First-principles data

When the (110) face of SrSn₂Te₃ in Pmc2₁ (film 12.1 angstroms in thickness) is calculated with DFT-HSE06, the surface energy is 0.3 J/m².
When the (100) face of RaBiO₂I in Cmcm (film 6.2 angstroms in thickness) is calculated with DFT-PBEsol, the surface energy is 0.6 J/m².
When the (001) face of Ta₅Mo₂ in C2/m (film 14.3 angstroms in thickness) is calculated with DFT-PBEsol, the surface energy is 3.2 J/m².
When the (10-10) surface of Pt3GeBi5 in P31m (5.7 Å film) is calculated with DFT-r2SCAN, the surface energy is 0.7 J/m².
We ran DFT-PBEsol on the (100) face of ordered BeSn₀.₅Ge₀.₅P₂ in I4̄ (film 13.2 angstroms in thickness) (remark: doubtful: the cells may differ in a second way, such as a distortion that only some of them made, so their differences needn't come from the stated change) and found that its surface energy is 1.1 J/m².
We ran DFT-PBEsol on the (100) surface of CdHgZn3Se5 in Imm2 (6.2 Å film) and found that its surface energy is 0.4 J/m².
When the (001) face of monoclinic RhBi₂ (film 6.2 angstroms in thickness) is calculated with MACE-MPA-0 (machine-learned potential), the surface energy is 0.2 J/m².
When the (001) face of Fe₅Co₆Si in Immm (film 5.9 angstroms in thickness) is calculated with DFT-PBEsol, the surface energy is 2.7 J/m².
When the (112̄0) face of LiBaInCl₆ in P312 (film 13.1 angstroms in thickness) is calculated with DFT-HSE06, the surface energy is 0.2 J/m².
We ran DFT-HSE06 on the (010) face of CoIn₂ in Fddd (film 9.4 angstroms in thickness) (remark: doubtful: it includes the strain energy of another functional's geometry) and found that its surface energy is -0.2 J/m².
When the (110) face of Ti₄Ag₃ in I4/mmm (film 4.1 angstroms in thickness) is calculated with PET-OMat-S (machine-learned potential), the surface energy is 1.5 J/m².
We ran DFT-PBEsol on the (112̄0) face of BeZnS₂ in Cm (film 3.6 angstroms in thickness) and found that its surface energy is 0.4 J/m².
When the (110) face of TaW₂Mo in F4̄3m (film 6.7 angstroms in thickness) is calculated with HISS+SOC (remark: doubtful: it includes the strain energy of another functional's geometry), the surface energy is 3.8 J/m².
When the (110) face of Fr₂Ni₃Te₄ in Fmmm (film 5.7 angstroms in thickness) is calculated with DFT-r2SCAN, the surface energy is 0.5 J/m².
We ran r²SCAN+D4 on the (0001) face of magnesium boronitride (Mg₃BN₃) in P6₃/m (film 8.9 angstroms in thickness) and found that its surface energy is 0.9 J/m².
When the (112̄0) face of Ni₂AuSn₄ in R3̄m (film 8.4 angstroms in thickness) is calculated with r²SCAN+rVV10, the surface energy is 1.1 J/m².